Computed values

r2SCAN+rVV10 run on single CuInP2S6-type layer of CuInP2Se6, at +2% biaxial strain, uniform polarization reversal at fixed lattice (remark: not checked against measurements) finished: polarization reversal barrier = 151.33 meV per 10-atom cell